* As2Sr2CaCu2O8 (I4/mmm, tetragonal): MACE-MPA-0 (machine-learned potential) (remark: doubtful: it includes the strain energy of another functional's geometry) formation energy from the elements -1.6 eV/atom
* KYTi2O6 (Amm2, orthorhombic): DFT-PBEsol formation energy from the elements -3.1 eV/atom
* TaNbS5 (I4mm, tetragonal): DFT (r2SCAN) (remark: doubtful: it includes the strain energy of another functional's geometry) formation energy from the elements -0.6 eV/atom
* TaSi7C8 (R3m, rhombohedral): DFT-PBE formation energy from the elements -0.2 eV/atom
* Hg2PBr (R3m, rhombohedral): DFT (LDA) formation energy from the elements -0.2 eV/atom
* Hg2AsI (P3m1): SevenNet-0 (machine-learned potential) formation energy from the elements 0.0 eV/atom
* W2MoSi6 (Immm, orthorhombic): LAK (remark: doubtful: it includes the strain energy of another functional's geometry) formation energy from the elements -0.3 eV/atom
* diplatinum silicide (Pnma, orthorhombic): BLYP (remark: doubtful: it includes the strain energy of another functional's geometry) formation energy from the elements -0.4 eV/atom; vs lab value: Pt2Si (I4/mmm): formation enthalpy -213 kJ/mol (298 K)
* Co2Bi2Cr2O9 (P2_1/c, monoclinic): PBE+U formation energy from the elements -1.7 eV/atom
* Pb5C3Ge2 (P3m1): PET-MAD-S 1.6 (machine-learned potential) formation energy from the elements 1.1 eV/atom
* rhombohedral perovskite lanthanum gallate, started as R-3c: SevenNet-l3i5 (machine-learned potential) formation energy from the elements -2.7 eV/atom
* Ge2SiN4 (Cc, monoclinic): MS2 (remark: doubtful: it includes the strain energy of another functional's geometry) formation energy from the elements -0.5 eV/atom
* NaBBr4 (Cmcm): PBE+D3(BJ) formation energy from the elements -1.0 eV/atom
* PZT 50/50 (Pmm2, orthorhombic), started as Pmm2: SevenNet-l3i5+D3(BJ) (machine-learned potential) formation energy from the elements -2.4 eV/atom
* Li6Hf2S7 (C2/c, monoclinic): SevenNet-0 (machine-learned potential) formation energy from the elements -1.4 eV/atom
* PbZrO3 (Amm2): MACE-MPA-0+D3(BJ) (machine-learned potential) formation energy from the elements -2.6 eV/atom